Computed values

When Hf1 S1 Se5 Zr2 (space group Cm) is calculated with B3PW91 (remark: doubtful: it includes the strain energy of another functional's geometry), the ΔH_mix relative to Zr3SSe5 (P31m) and Hf3SSe5 (P31m) is 0.232 meV atom⁻¹.